tetragonal PdNi2Ga (P4/mmm, tetragonal), -0.8% (110) biaxial strain | MS-PBEl | computed band gap 0.00 eV
NaLi3Sn2O6 (P1) | HISS | computed band gap 4.92 eV
monoclinic InMoO4F (C2/m, monoclinic) | HSE06 | computed band gap 5.47 eV
triclinic LaY3Ag4Te8 (P1, triclinic) | r²SCAN | computed band gap 1.02 eV
RbNbTe3 (Cmc21) | LDA | computed band gap 0.00 eV
rhombohedral Ta2CSe2 (R-3m, rhombohedral) | LDA+SOC | computed band gap 0.00 eV
rhombohedral Mg2CdZn2O5 (R-3m, rhombohedral), ε_[1-100] = +1.5%, uniaxial | HSE06 | computed band gap 3.11 eV
HfTi2GeC4 (P3m1) | HSE06 | computed band gap 1.44 eV
orthorhombic Sc2Ni2Ge (Immm, orthorhombic), (010) biaxial strain, ε∥ = +3%, ε⊥ = 0 | AM05 | computed band gap 0.00 eV
In4TeSeS2 (R3m) | r2SCAN+D4 | computed band gap 0.61 eV
hexagonal SiC (P-6m2, hexagonal), ε_[0001] = -2%, uniaxial | evGW0@r2SCAN | computed band gap 2.53 eV; vs expt.: unstrained SiC (4H, P63mc): band gap = 3.26 eV (indirect)
rhombohedral LuScB2O6 (R-3, rhombohedral), under uniaxial strain of +1% in the [0001] direction, other dimensions fixed | PBEsol | computed band gap 4.45 eV
rhombohedral Ti3CoPt2Ge3 (R32, rhombohedral) | r²SCAN | computed band gap 0.00 eV
hexagonal Ti3Ir2NiGa3 (P-62m, hexagonal) | PBEsol | computed band gap 0.00 eV
LiGaGe (F-43m), on the lattice of LiAlGe | HSE12s | computed band gap 0.38 eV
β-V2O5 | SCAN+rVV10 | computed band gap 1.73 eV; vs expt.: V2O5 (phase not stated): optical gap = 2.2 eV (undoped)